Formula; System; Method; Remark; Result
bare Cu(110) slab; "O atom (in C6H5CoO; bonded to C) of the adsorbed product of the step CoCp(CO)2 → Co(C5H5)(CO)* + CO*, at a coverage of 0.93/nm²"; RPBE ΔSCF on r2SCAN+rVV10 geometries; "not checked against measurements; the product may have lower forms"; ΔE_B(O 1s) + Φ(adsorbate-free surface), relative to gaseous (C5H5)Co(CO)2, O bonded to C -3.40 eV
an O vacancy with added 2 F near the interface of monoclinic HfO2(001) on amorphous SiO2; 0.7 Å into the monoclinic HfO2 from interface 1; r2SCAN; "one site in one model; not checked against measurements"; "passivation reaction energy (negative if exothermic) exchanging atoms with F2 molecules (Fermi level at mid-gap of monoclinic HfO2) -8.53 eV; passivation reaction energy (negative if exothermic) from 2 HF, releasing H2 (Fermi level at mid-gap of monoclinic HfO2) -2.90 eV"
cubic diamond (carbon); O_{C}–Ge_{C} center, charge -1, spin 1/2, about C1 symmetry, nucleus: C with 4 C at 1.52 to 1.55 Å, 2.29 Å from the atom with the most spin; HSE06; -; "smallest-magnitude principal value of the ¹³C hyperfine tensor 52.4 MHz; ¹³C hyperfine principal value A_2 (intermediate in magnitude) 52.5 MHz; principal ¹³C hyperfine coupling constant of largest magnitude 67.4 MHz; core spin-polarisation contribution to the ¹³C Fermi contact term -3.85 MHz"
wurtzite-type SrO supercell (16 f.u.) with 1 Be substituting for Sr; P1, zero stress; r2SCAN+rVV10; "not checked against measurements; the wurtzite cell's phonons weren't tested"; "shortest crystallographic axis length 4.249 Å; intermediate lattice parameter 4.304 Å; lattice constant along the longest crystallographic axis 5.105 Å; V_f.u. 39.20 Å³; maximum atomic displacement from ideal positions 0.80 Å"